Computed values

At the DFT (PBEsol) level, tetragonal Fe8Zn in I4/mmm, tetragonal shows a density of electronic states g(E) within roughly 0.4 eV on either side of the Fermi level of 1.014 states/eV per atom, a spin polarisation near the Fermi level of 5.78 % and a maximum spin magnetic moment on a single atom of 2.206 μ_B.